Task: estimate the rev-vdW-DF2 result for CHCHCHCH/TiN(100) with mixed N/Ti termination.
Answer: shortest bond from adsorbate C to surface Ti 2.12 Å, longest C-H bond length within the adsorbate 1.11 Å and longest C-C bond length within the adsorbate 1.45 Å

Task: estimate the optB88-vdW result for BMe3 adsorbed on bare C54-TiSi2(001) (coverage 0.64 per nm², intact) (remark: the thin slab distorts; the surface is metastable, as it has a lower form; a bond of the surface opens).
Answer: shortest bond from adsorbate C to surface Ti 2.51 Å

Q: What does r²SCAN+rVV10 give for the CF2 adsorption complex on clean Ti(0001) (coverage 0.84 per nm², intact) (remark: the slab's magnetism is unchecked; the slab's magnetism is probably much exaggerated; at best metastable, as a reacted form is lower in r2SCAN+rVV10)?
A: The shortest bond from adsorbate C to surface Ti is 2.08 Å, the shortest bond from adsorbate F to surface Ti is 2.15 Å and the largest change in C-F bond length on adsorption is 0.152 Å.

Q: What does r²SCAN+rVV10 give for C2H4 on chlorinated rutile TiO2(110) (2.6 terminal Cl and 2.6 bridging Cl per nm²) (coverage 0.87 per nm², intact)?
A: The shortest bond from adsorbate C to surface Ti is 2.96 Å, the largest change in C-C bond length on adsorption is 0.007 Å and the largest change in C-H bond length on adsorption is 0.004 Å.

Task: estimate the rev-vdW-DF2 result for CO adsorbed at the Al-terminated γ-TiAl(110) surface.
Answer: shortest bond from adsorbate C to surface Ti 1.96 Å, shortest bond from adsorbate C to surface Al 2.16 Å, shortest bond from adsorbate O to surface Al 1.90 Å and C-O bond length within the adsorbate 1.33 Å